Formula & Space group & Method & net magnetization [μ_B/atom] \\
\hline
Ag2 H2 Pd1 & P-3m1 & r2SCAN meta-GGA & 0.00 \\